Computed values

Fe14CoNi [I4/mmm] | PBEsol | volumetric mass density 8.499 g/cm3 | mean NN distance 2.420 Å | a 5.598 Å | unit-cell parameter c 11.22 Å | avg. distance from Co to its 8 NNs 2.415 Å | avg. distance from Ni to its 8 NNs 2.439 Å